compound  symmetry  functional  result  lab value
TiMoN2  R-3m  PBE  formation energy -0.92 eV/atom  -
Ba₂LuWO₆  R-3m  r2SCAN+U  volume 14.6 Å³/atom  -
K2NaNiF6  Fm-3m  r2SCAN+U  largest atomic moment 2.23 μB; magnetisation 0.25 T  -
ZnZr2N2Cl4  R-3m  r2SCAN+rVV10  formation energy -1.93 eV/atom  -
LiSr₂AuP₂  P-6m2  r2SCAN+rVV10  formation energy -1.10 eV/atom  -
TlNiCoS₂  I-4m2  r²SCAN  net magnetic moment 0.00 μB/atom  -
palmierite-type tribasic barium phosphate  -  r²SCAN  shear modulus 37 GPa; Young's modulus 97 GPa  -
TlCuMn3Se4  Cmme  r²SCAN  net magnetic moment 0.00 μB/atom  -
orthorhombic barium indium oxide  -  r²SCAN  formation energy -2.32 eV/atom  -
rhombohedral copper(I) ferrite  -  r2SCAN+U+rVV10  density 5.56 g/cm³; energy above competing phases 21 meV/atom  density 5.41 g/cm³ (delafossite)
LuHfIrZn  P4/nmm  r²SCAN  net magnetic moment 0.00 μB/atom  -
RhPtSi₂  P2₁/m  r²SCAN  shear modulus 102 GPa; Young's modulus 261 GPa  -